Computed values

At the LDA level, Nb3In (space group Pm-3n) shows a density of states N(E) averaged over approximately EF ± 0.4 eV of 1.287 states/eV per atom.